Calculations on Al solute atom in the Σ9 (114)/[1-10] symmetric tilt GB of face-centred cubic Ir (substitutional at the most open Ir site, one solute per 1.25 nm²) with r²SCAN (remark: this method missed its lab check) yield a solute segregation energy, referenced to a substitutional site in bulk Ir (negative values favour segregation) of -0.26 eV.